Calculated properties

Zr(TeO3)2 (P21/c, #14); DFT (r2SCAN); electronic permittivity: 3.72; lowest optical vibration at Γ: -1 cm⁻¹; highest vibration at Γ, with the longitudinal shift: 875 cm⁻¹
Cd14SnSe16 (Cm); DFT (r2SCAN); electronic permittivity: 6.75
Hf2ZrO6 (P21/c, #14); DFT (r2SCAN); electronic permittivity: 4.65; lowest optical vibration at Γ: 64 cm⁻¹; highest vibration at Γ, with the longitudinal shift: 807 cm⁻¹
Sr2HfGeO6 (I4/m, #87); DFT (r2SCAN); electronic permittivity: 4.01; lowest optical vibration at Γ: 5 cm⁻¹; highest vibration at Γ, with the longitudinal shift: 838 cm⁻¹
Mg2Hf5O12 (P-1); DFT (r2SCAN); electronic permittivity: 4.12; lowest optical vibration at Γ: 93 cm⁻¹; highest vibration at Γ, with the longitudinal shift: 769 cm⁻¹
SrTh(BO3)2 (Pmn21, #31); hybrid DFT (HSE06); electronic permittivity: 3.23; lowest optical vibration at Γ: 53 cm⁻¹; highest vibration at Γ, with the longitudinal shift: 1445 cm⁻¹
SrY2F8 (C2/m, #12); r2SCAN0; electronic permittivity: 2.28; lowest optical vibration at Γ: 10 cm⁻¹; highest vibration at Γ, with the longitudinal shift: 533 cm⁻¹
NdTbGaAlO6 (P-1); DFT (r2SCAN); electronic permittivity: 4.16; lowest optical vibration at Γ: 95 cm⁻¹; highest vibration at Γ, with the longitudinal shift: 721 cm⁻¹
NdSm2Ta3O12 (P2/c); DFT (r2SCAN); electronic permittivity: 4.33; lowest optical vibration at Γ: 59 cm⁻¹; highest vibration at Γ, with the longitudinal shift: 823 cm⁻¹
SrIn2P2 (P63/mmc, #194); DFT (r2SCAN); electronic permittivity: 9.95
SrSO4 (P21/c, #14); hybrid DFT (HSE06); electronic permittivity: 2.58; lowest optical vibration at Γ: 50 cm⁻¹; highest vibration at Γ, with the longitudinal shift: 1278 cm⁻¹